Simulation summary

crystal	space group	method	result
CoSiF₆	P312	r2SCAN+U	density 3.97 g/cm^3; signed distance to the hull of all other phases (positive above) 26 meV per atom
LiCu₃O₃	P4/mmm	PBE	density 5.76 g/cm^3; atomization energy per atom 3.77 eV per atom; density of states at the Fermi level 0.68 per eV per atom
V2WBr12	P-31m	r2SCAN+U+rVV10	density 4.84 g/cm^3; signed distance to the hull of all other phases (positive above) 3 meV per atom
LiRh₈	I4/mmm	r2SCAN	density 11.21 g/cm^3; signed distance to the hull of all other phases (positive above) 71 meV per atom; atomization energy per atom 4.98 eV per atom; density of states at the Fermi level 1.21 per eV per atom
PNS	Cc	r2SCAN+rVV10	density 2.57 g/cm^3; signed distance to the hull of all other phases (positive above) 94 meV per atom; atomization energy per atom 4.06 eV per atom
Fe₆Zn₂C	Fm-3m	r2SCAN	density 7.70 g/cm^3; signed distance to the hull of all other phases (positive above) 78 meV per atom; atomization energy per atom 4.22 eV per atom; density of states at the Fermi level 0.49 per eV per atom
InBF₄	F-43m	r2SCAN	density 3.38 g/cm^3; signed distance to the hull of all other phases (positive above) 30 meV per atom; atomization energy per atom 4.71 eV per atom
NbRuSi	Ima2	PBE	density 8.29 g/cm^3; signed distance to the hull of all other phases (positive above) 12 meV per atom; atomization energy per atom 6.77 eV per atom; density of states at the Fermi level 0.71 per eV per atom